Computed values

compound, space group, case, functional, remark, result, measured
tetragonal TaRu3Si2, P4/mmm, -, DFT (PBEsol), -, arithmetic mean of the Voigt and Reuss shear moduli 101.8 GPa; Young's modulus (Voigt–Reuss–Hill average) 271.8 GPa; elastic stiffness coefficient c11 468.4 GPa; elastic stiffness coefficient c12 156.8 GPa; elastic stiffness coefficient c13 206.9 GPa; elastic stiffness coefficient c33 404.8 GPa, -
monoclinic Sr3RuC4 (010) surface, C2/m, 9.4 Å film, DFT (r2SCAN), -, average nearest-neighbor distance 1.877 Å; distance between the top and bottom atomic planes of the slab 7.664 Å; shortest interatomic distance 1.272 Å, -
rhombohedral Fe3CoNi (11-20) surface, R3m, 4.9 Å film, DFT (r2SCAN), not the ground state; doubtful: it includes the strain energy of another functional's geometry, surface energy γ 2.3 J/m2, -
rhombohedral RuCo5Ni, R3m, -, DFT (r2SCAN), -, atomic volume 11 Å³/atom, -
CsAuTe, -, "thin film exposing the (001) face, about 14 Å thick, with Rb for the outermost Cs", hybrid DFT (HSE06), -, calculated electronic band gap 1.8 eV, -
orthorhombic V3RhPt4, Amm2, -, BEEF-vdW, doubtful: it includes the strain energy of another functional's geometry, energy relative to the composition-weighted average of V3Rh5 and V3Pt5 in their Amm2 forms -31.12 meV atom⁻¹, -
Ga8PAs7, Fmm2, "neutral As-on-Ga antisite (site 2 of 4), 32-atom cell, from the pure elements", DFT (r2SCAN), -, formation energy 2.5 eV, -
monoclinic FeNb2O6 (001) surface, C2/m, 17.9 Å film, DFT (r2SCAN), -, calculated electronic band gap 0.7 eV, "bulk FeNb2O6 (columbite, Pbcn): band gap = 2.08 eV (Fe2+ to Nb5+ charge transfer)"